## orthorhombic Ga₂PN [Pmc2₁, #26]
PET-OMAD-S+D3(BJ) (machine-learned potential) results
cell volume per atom: 15 Å³/atom

## orthorhombic TaNb₂VN₄ [Pmm2, #25], +2% biaxial strain in the (001) plane
r2SCAN results
cell volume per atom: 11 Å³/atom

## monoclinic Ti₂Cr₆C₄AsP₃ [Cm, #8]
SevenNet-0 (machine-learned potential) results
softest optical mode frequency at q = 0 (negative if unstable): 80.01 cm^-1

## trigonal Bi₄As₂Te₃ [P3̄m1, #164]
rVV10 results
single-crystal elastic constant C44: 29.13 GPa
Voigt-Reuss-Hill Poisson ratio ν_VRH: 0.245